Simulation summary

Crystal & Functional & Mass density [g cm⁻³] & E_coh [eV/atom] \\
\hline
NaCl-type NpAs & r²SCAN & 9.90 & 5.02 \\